Calculated properties

The initial uptake of bis(ethylbenzene)molybdenum with no inhibitor on pristine Mo(110) vs. pristine amorphous Al2O3 (P_prec = 10 Pa) was studied in transition-state theory on rev-vdW-DF2//r2SCAN+rVV10 (no better than guessing on published processes) (remark: this method missed its lab check on sticking probabilities; first steps on ideal surfaces, not a film's selectivity; one patch of a glass that a learned potential made; the limits are for a further step that takes 1 s or no time; this approach missed its lab check on selectivity; uptake on Mo(110) may be too high; uptake on bare Al2O3 is rough), where its log10(r_Mo(110) / r_bare Al2O3), lower limit, at 150 °C equals 0.0 and its upper limit of the common logarithm of the uptake rate on Mo(110) relative to bare Al2O3 at 150 °C equals 6.6.